DFT results

r²SCAN+rVV10 gives C₈H₆AgNO₂ (space group #14) a distance to the next valence band of 0.00 eV.
r2SCAN predicts that SrMgAgZn (space group R3m) has a unscreened plasma energy of free electrons of 5.54 eV, a least unscreened plasma energy over polarisations of 4.34 eV, a lowest plasmon of 9.01 eV, a plasmonic quality −ε1/ε2 at 633 nm of 1.3, a sunlight absorbed by an opaque piece of 30 % and a daylight through a 10 nm film of 51 %.